DFT results

1. indium gallium oxide (amorphous, 1 In per 5 Ga), O atom (bonded to 3 Ga; 2.72 Å from the defect) at an O vacancy with one H 2.9 Å away (charge -1; as H on metal; the missing O was bonded to 4 Ga; the metals nearest to the vacant site are Ga at 1.4 Å, Ga at 1.5 Å, Ga at 2.4 Å, Ga at 3.5 Å and Ga at 3.8 Å): r2SCAN (remark: not checked against measurements; a learned potential made the glass; metals trap two of the electrons, and in HSE06 such forms are almost never as stable as charge +1; without the cell's charged background, about 0.2 eV higher per unit of positive charge; with the core hole its sign may differ) initial-state chemical shift of the O 1s binding energy from its mean in the defect-free film 0.29 eV, initial-state chemical shift of the O 1s XPS binding energy from the same atom's defect-free value 0.38 eV
2. Al3Sc (Pm-3m), free-standing 1.3 nm thick (110) film, 9 atomic layers, both faces Al-terminated, with 4.2 Cl atoms/nm² adsorbed in an ordered layer on the top face: r2SCAN Fermi-level DOS normalized per conductor atom 0.387 states/(eV atom)
3. gas-phase reaction HfCp2Cl2 + SiH3OH → Hf(OSiH3)CpCl2 + CpH, second reactant: a molecular model of a lone silanol, in its smallest model; surface modeled: silica: ωB97M-V//ωB97X-D3(BJ) (remark: not checked against measurements) Δ_rG(200 °C, 1 bar) -25.0 kJ mol⁻¹, Δ_rG(300 °C, 1 bar) -26.3 kJ mol⁻¹, Δ_rG(400 °C, 1 bar) -27.4 kJ mol⁻¹
4. rutile-phase TiO2 containing 2 Al in place of Ti and 1 vacant O site per 8 formula units, lowest arrangement found, (110) film clamped to the lattice of RuO2, space group Cm, the ideal rutile cell's axes a ≤ b: LDA (remark: not checked against measurements; the film keeps a shear from its dopants' order) unit cell parameter a 4.430 Å, unit-cell edge length b 4.430 Å, c 3.078 Å
5. cubic BN (F-43m) with a 3.12% C fraction on the B sublattice (2.7×10²¹ cm⁻³), periodic array of neutral dopants, at the undoped r2SCAN lattice, site symmetry 3m: r2SCAN (remark: not checked against measurements) average relative change in lattice parameter for an unconstrained cell 0.110 %, linear lattice strain per unit dopant concentration 0.42 Å3, calculated strain-induced band-gap shift (dopant lattice strain only) -0.004 eV
6. fluorine ingress at the Ni/Si-terminated (111) face of NiSi, axes b < a < c, the most weakly bound atom of an adsorbed layer of 10.4 F atoms/nm² (8 per cell), with the others left on the surface, from its most stable site up to 2.15 Å deep to that 2.15 to 4.3 Å deep: r²SCAN+rVV10 on rescaled rev-vdW-DF2 geometries (remark: not checked against measurements; metastable, as a structure with another adatom moved lies lower; the saddle leads to a state with a displaced host atom; not the effective barrier, as the route passes a lower minimum that would trap the atom) transition-state energy relative to the initial state, excluding zero-point energy 0.31 eV
7. SiO2 (P41212, No. 92), brittle cleavage parallel to the (101) crystallographic plane, α-cristobalite structure, cut between atomic planes 0.43 Å apart, with O outermost on both sides: r2SCAN dangling-bond density of the as-cut surface 4.7 per nm², longitudinal elastic constant normal to the plane 97 GPa
8. clean m-WO3(001), etch step CF4(g) → CF3 (on 1 O) + F (on 1 W) (CF4 breaking its C-F bond), 1.08 nm² cell: RPBE//r²SCAN+rVV10 (remark: not checked against measurements; a lower path may exist) activation barrier relative to the adsorbed state 2.85 eV, transition-state energy vs. reactants at infinite separation 3.14 eV, barrier for the reverse step, starting from an intermediate 2.27 eV, overall activation energy, taken as the largest climb from any state to a later one 3.14 eV
9. La/Cl co-doped ZrO2 (antipolar o-phase, Pbca, 6.25% La on cation sites, 3.12% Cl on anion sites), stress-free, one quasi-random Zr30La2O62Cl2 cell: PBEsol (remark: not checked against measurements) min(a_pc, b_pc, c_pc) 5.084 Å, intermediate-length cell edge in the pseudocubic setting 5.137 Å, longest pseudocubic lattice parameter 5.311 Å
10. decomposition of adsorbed CH3OH to adsorbed CH3 and adsorbed OH on Co/Si-terminated CoSi2(110): RPBE//rev-vdW-DF2 E_a from the adsorbed reactant 1.19 eV, transition-state energy referenced to the vapour-phase reactant 1.01 eV
11. In-Ga-Zn oxide (amorphous, 2:1:3 metal atomic ratio), Zn atom (bonded to 3 O; to 4 O without the defect; 1.48 Å from the defect) at an O vacancy (charge 0; the missing O was bonded to 1 Ga and 2 Zn; nearest metals Ga at 1.4 Å, Zn at 1.5 Å, Zn at 2.1 Å, Zn at 3.1 Å and In at 3.5 Å): r2SCAN (remark: such values missed their lab check; a learned potential made the glass; the sign means little, as η is near 1) ⁶⁷Zn quadrupolar coupling constant C_Q -17.6 MHz, η (EFG) 0.94
12. monoclinic ZrO2 (P21/c, No. 14), (Nb_Zr–V_O) defect complex, charge -1, spin 1, on the O site with 4 Zr at a mean 2.21 Å, about C1 symmetry, nucleus: Zr with 6 O at 2.01 to 2.32 Å, 3.3 Å from the atom with the most spin: r²SCAN on HSE06 geometries (remark: hardly checked against measurements for such a metal; the isotropic part lacks core polarization; in a test radical the isotropic part was over 25% off the all-electron value) anisotropic component (A∥ − A_iso)/2 of the ⁹¹Zr hyperfine tensor 1.28 MHz
13. monolayer MgBr2 on monolayer HfSe2 in antiparallel AbC AcB stacking, sites lettered from the bottom, anions in capitals, strained to a common lattice: rev-vdW-DF2 (remark: not checked against measurements; sensitive to the choice of valence shells) van der Waals gap (distance between facing atomic planes) 3.191 Å
14. single-layer PtS2 stacked on polar single-layer CuGaP2Se6, √3×√3 on 1×1 cells, rotated by 30°, the polar layer strained to fit, the polar layer's dipole towards PtS2, which lies on its side with the Cu: HSE06 on r²SCAN+rVV10 geometries (remark: not checked against measurements; the polarity is only the starting one, as the polar layer doesn't keep both) valence band maximum of PtS2 relative to that of the polar layer -1.162 eV, E_VBM(PtS2) − E_vac(below the polar layer) -6.653 eV, energy of the PtS2 conduction band minimum minus that of the polar layer -0.189 eV, conduction band minimum of PtS2 relative to the vacuum level below the polar layer -4.091 eV
15. indium zinc oxide (amorphous, 1 In per 3 Zn), O atom (neighbours Zn at 1.98 Å (which has 4 O), Zn at 2.02 Å (4 O), In at 2.17 Å (5 O), In at 2.37 Å (6 O)), defect-free, quenched sample 6: LAK ΔSCF on r²SCAN geometries (remark: not checked against measurements; a learned potential made the glass) E_B(O 1s) − ⟨E_B(O 1s, defect-free film)⟩ 0.33 eV
16. Bi at the coincidence-lattice interface between Cu(111) and Si-terminated 3C-SiC(111), one solute atom per 0.72 nm², matched at 13:9 surface cells, rotated by 13.9°, SiC strained by -1.4% and -1.4%: PBEsol (remark: the same calculation in r2SCAN missed its lab check; an idealized interface, with no sites tried inside the SiC; the conductor would break within itself first) effect of solute on work of separation, per solute atom, Rice-Wang (positive = cohesion-enhancing, negative = embrittling), Cu-side fracture surface carrying the solute -2.08 eV